Calculated properties

Crystal & Symmetry & Theory & RPA underestimation of the cohesive energy [eV per atom] \\
\hline
tetragonal Ca4 P2 Te1 & I$\bar{4}$2d, No. 122 & derived from diffusion Monte Carlo on cohesion (with LDA's fixed nodes) and from the RPA on formation and cohesion (on r²SCAN's orbitals) & 0.21 \\
trigonal I2 Sr1 & P$\bar{3}$m1, No. 164 & derived from diffusion Monte Carlo on cohesion (with LDA's fixed nodes) and from the RPA on formation and cohesion (on r²SCAN's orbitals) & 0.20 \\
alpha-AlF3 & R-3c & derived from diffusion Monte Carlo on cohesion (with LDA's fixed nodes) and from the RPA on formation and cohesion (on r²SCAN's orbitals) & 0.29 \\
cristobalite-type BPO$_4$ & I$\bar{4}$, No. 82 & derived from diffusion Monte Carlo on cohesion (with LDA's fixed nodes) and from the RPA on formation and cohesion (on r²SCAN's orbitals) & 0.35 \\